Hf0.5Zr0.5O2 in the polar orthorhombic Pca2_1 structure with Gd replacing 12.5% and Ce replacing 6.25% of the cations, charge-balanced by vacancies on 3.12% of the O sites (stress-free, one quasi-random Hf13Zr13Gd4Ce2O62 cell, uniform polarization reversal through the tetragonal structure) was studied in r2SCAN+rVV10 (remark: not checked against measurements; the polar phase is strongly distorted; a more distorted form of the stress-free polar phase is lower; the reversed state isn't stable), where its energy barrier to the tetragonal phase equals 6.3 meV per formula unit.
polar Pca2₁ ZrO2 containing Al on 6.25% of cation sites together with compensating O-site vacancies on 1.56% of O sites ((111) film at +2% biaxial strain, one quasi-random Zr30Al2O63 cell, uniform polarization reversal through the tetragonal structure) was studied in HSE06 on r2SCAN+rVV10 geometries (remark: not checked against measurements; the polar phase is strongly distorted; the tetragonal structure is distorted; the reversed state isn't stable), where its energy barrier to the tetragonal phase equals 19.1 meV per formula unit.
polar Pca2₁ Hf0.5Zr0.5O2 containing Sm on 18.8% of cation sites together with compensating O-site vacancies on 4.69% of O sites (stress-free, one quasi-random Hf13Zr13Sm6O61 cell, uniform polarization reversal through the tetragonal structure) was studied in r2SCAN+rVV10 (remark: not checked against measurements; the polar phase is strongly distorted; a more distorted form of the stress-free polar phase is lower; the tetragonal structure is distorted; the reversed state isn't stable), where its energy barrier to the tetragonal phase equals 4.1 meV per formula unit.
Within r2SCAN+rVV10, polar orthorhombic (Pca21) ZrO2 with Cd on 9.38% of the cation sites and compensating vacancies on 4.69% of the O sites (stress-free, one quasi-random Zr29Cd3O61 cell, uniform polarization reversal through the tetragonal structure) (remark: not checked against measurements; the polar phase is strongly distorted; the tetragonal structure is distorted; the reversed state isn't stable) is found to have an energy barrier to the tetragonal phase of 3.5 meV per formula unit.
HfO2:(La,Mo) in the polar Pca2₁ phase, on 12.5% and 6.25% of cation sites respectively (stress-free, one quasi-random Hf26La4Mo2O64 cell, uniform polarization reversal through the tetragonal structure) was studied in HSE06 on r2SCAN+rVV10 geometries (remark: not checked against measurements; the tetragonal structure is distorted; the reversed state isn't stable), where its energy barrier to the tetragonal phase equals 11.7 meV per formula unit.
Within r2SCAN+rVV10, polar Pca2₁ ZrO2 containing Dy on 12.5% of cation sites together with compensating O-site vacancies on 3.12% of O sites (stress-free, one quasi-random Zr28Dy4O62 cell, uniform polarization reversal through the tetragonal structure) (remark: not checked against measurements; a more distorted form of the stress-free polar phase is lower; the reversed state isn't stable) is found to have an energy barrier to the tetragonal phase of 5.4 meV per formula unit.
polar Pca2₁ ZrO2 containing Ba on 9.38% of cation sites together with compensating O-site vacancies on 4.69% of O sites (stress-free, one quasi-random Zr29Ba3O61 cell, uniform polarization reversal through the tetragonal structure) was studied in HSE06 on r2SCAN+rVV10 geometries (remark: not checked against measurements; the polar phase is strongly distorted; the tetragonal structure is distorted; the reversed state isn't stable), where its energy barrier to the tetragonal phase equals 5.7 meV per formula unit.
Within HSE06 on r2SCAN+rVV10 geometries, polar Pca2₁ ZrO2 containing Sm on 12.5% of cation sites together with compensating O-site vacancies on 3.12% of O sites (stress-free, one quasi-random Zr28Sm4O62 cell, uniform polarization reversal through the tetragonal structure) (remark: not checked against measurements; a more distorted form of the stress-free polar phase is lower; the tetragonal structure is distorted; the reversed state isn't stable) is found to have an energy barrier to the tetragonal phase of 7.7 meV per formula unit.
Within HSE06 on r2SCAN+rVV10 geometries, germanium-doped ZrO2 in the polar Pca2_1 phase, Ge on 9.38% of cation sites (stress-free, one quasi-random Zr29Ge3O64 cell, uniform polarization reversal through the tetragonal structure) (remark: not checked against measurements; the polar phase is strongly distorted; the reversed state isn't stable) is found to have an energy barrier to the tetragonal phase of 1.8 meV per formula unit.
Within r2SCAN+rVV10, polar Pca2₁ ZrO2 containing Ba on 3.12% of cation sites together with compensating O-site vacancies on 1.56% of O sites ((111) film at +1% biaxial strain, one quasi-random Zr31BaO63 cell, uniform polarization reversal through the tetragonal structure) (remark: not checked against measurements; the reversed state isn't stable) is found to have an energy barrier to the tetragonal phase of 31.8 meV per formula unit.
Within HSE06 on r2SCAN+rVV10 geometries, polar Pca2₁ ZrO2 containing Er on 12.5% of cation sites together with compensating O-site vacancies on 3.12% of O sites (stress-free, one quasi-random Zr28Er4O62 cell, uniform polarization reversal through the tetragonal structure) (remark: not checked against measurements; a more distorted form of the stress-free polar phase is lower; the reversed state isn't stable) is found to have an energy barrier to the tetragonal phase of 7.4 meV per formula unit.
polar orthorhombic (Pca21) ZrO2 with Al on 9.38% of the cation sites and V on 9.38% of the cation sites (stress-free, one quasi-random Zr26Al3V3O64 cell, uniform polarization reversal through the tetragonal structure) was studied in HSE06 on r2SCAN+rVV10 geometries (remark: not checked against measurements; the polar phase is strongly distorted; the tetragonal structure is distorted; the reversed state isn't stable), where its energy barrier to the tetragonal phase equals 4.3 meV per formula unit.